Calculated properties

W at the Σ3(112)[1-10] symmetric tilt GB in fcc Ir, replacing Ir, 1.38 solute atoms per nm²
functional: r²SCAN + Landauer transport
remark: this method missed its lab check on pure metals' clean boundaries; the solute hardly binds there; the solute's site lies off the boundary plane; may not be converged
ΔRA relative to the clean boundary: 0.056 fΩ m²
area-normalized resistance: 0.631 fΩ m²
mean probability of electron backscattering at the interface: 55.7 %
area-normalised Landauer conductance, G/A: 0.8828 ×10¹⁵ S/m²